Bi2 La4 Lu1 Sb2 Zr3 (C2, monoclinic) by HSE12s → density of states N(E) averaged over approximately E_F ± 0.4 eV 1.079 states/eV per atom
Fe1 Ni4 Pd4 (C2/m, monoclinic), -1% biaxial strain in the (100) plane by PBEsol → longest Fe bond length in the first coordination shell 2.662 Å, strain perpendicular to the (100) plane 0.862 %